With DFT-PBE, we obtain for ordered Ba$_{0.5}$Ca$_{0.5}$TiO$_{3}$ (P4/mmm) (+4.5% (110) biaxial strain, out-of-plane dimension fixed) a ΔE vs. the undeformed cell of 54.28 meV/atom and a mean biaxial stress (tension positive) of 14.39 GPa.

With DFT-PBEsol, we obtain for Hf2ZrNbO8 (P-4m2) (+1.2% biaxial strain in the (001) plane) an average volume per atom of 11 Å³ per atom.